Simulation summary

According to r2SCAN, the (10-10) facet of Nb3FeS6 [P6322, no. 182] (FeNb2S4 termination above FeNb2S4) has a workfunction of 4.5 eV.

According to r2SCAN, the (10-11) facet of Ru3Mn3MgAs4 [P-6m2, no. 187] (Ru termination above 3 As) has a workfunction of 4.7 eV.